Computed values

At the HSE06 level, rhombohedral ordered CdS₀.₅Te₀.₅ (R3m) (ordering with R3m symmetry, 50% of pairs unlike) shows an energy per atom referenced to the R3m-ordered phase with 25% unlike pairs of 2.636 meV/atom.